DFT results

1. NbOBr2 (space group C2/m): r²SCAN+D4 volume 23 Å³/atom
2. orthorhombic K2AuSb (space group Cmcm): r²SCAN+rVV10 volume 33 Å³/atom
3. orthorhombic YFe2SiC (space group Cmcm): DFT (PBEsol) volume 13 Å³/atom
4. Ga3(NH3)2Cl7 (space group P1): r²SCAN+D4 volume 19 Å³/atom